First-principles data

compound, case, theory, remark, result
gaseous Ni(OH)(Me-amd), "name: (N,N'-dimethylacetamidinato)(hydroxo)nickel", G0W0@ωB97X-D3(BJ)//ωB97X-D3(BJ), not checked against measurements, "binding energy of occupied level 19 (counted from the highest, with levels of like energy grouped) 14.2 eV; binding energy of occupied level 20 (counted from the highest, with levels of like energy grouped) 14.2 eV; binding energy of occupied level 21 (counted from the highest, with levels of like energy grouped) 14.5 eV; binding energy of occupied level 22 (counted from the highest, with levels of like energy grouped) 14.5 eV; binding energy of occupied level 23 (counted from the highest, with levels of like energy grouped) 14.8 eV; binding energy of occupied level 24 (counted from the highest, with levels of like energy grouped) 14.9 eV"
non-crystalline HfSiO4, "reaction Si-O + NH3 → Si-NH2 + H-O of one molecule with one Si-O bond, one typical bond, r = 1.62 Å, θ(Si–O–Si) = 133°, nearest neighbors of attacked Si: 4 O, of leaving O: 2 Si", transition-state theory on r2SCAN+rVV10, "not checked against measurements; a learned potential made the glass; other bonds change too; the search is unsure in glasses with a metal; includes the molecule's move from another atom, where it may react more easily; a higher saddle may lie on the way; the search may have missed a lower form; no tunnelling or back reaction", "log10 of the rate constant in s⁻¹ (once the molecule is beside the bond, 400 °C) 1.9; log10 of the rate constant in s⁻¹ (once the molecule is beside the bond, 900 °C) 6.5"
H-terminated AlN(0001) apart from the reaction site, "reaction OH* + H* → H2O(g) (recombinative desorption) at two neighbouring top atoms (Al-OH and Al-H), three out of four top-layer atoms carry H, 1.00 nm² simulation cell", ωB97M-V//r2SCAN+rVV10, not checked against measurements, "reaction energy (to the separated products) 4.32 eV; reaction energy (to the adsorbed products, before desorption) 2.54 eV; desorption energy of the gaseous product 1.77 eV"
O at an interstitial site near the interface between (1-100)-oriented 4H-SiC and its SiO2 overlayer, "0.1 Å inside a-SiO2 from interface 2, Si coordination number 3 (q = +2) and 2 (q = -2)", HSE06 hybrid DFT, one site in one model; a metastable level; its rebonding leaves an atom further out short of a bond; its depth differs with its charge; this method missed its lab check, vertical level above valence band of 4H-SiC (charge -1 to -2) 3.44 eV; relaxation energy after the vertical transition (charge -1 to -2) 0.65 eV; vertical level above valence band of 4H-SiC (charge -2 to -1) 2.22 eV; relaxation energy after the vertical transition (charge -2 to -1) 0.58 eV; mass-weighted displacement ΔQ between the charge states (-1/-2) 1.8 amu^½ Å